Compound, System, Functional, Remark, EFS relative to neutral DB + H2S(g) [eV]
a Si dangling bond (backed by two O and one Si) near the interface of SiO2 on Si(110), "1.4 Å into the amorphous SiO2 from interface 1, total charge 0, reaction: among the atoms of Si• + H2S, a step that breaks S-H and forms Si-H", LC-ωPBE, one path at one site in one model; the products have a lower arrangement; not checked against measurements, 0.49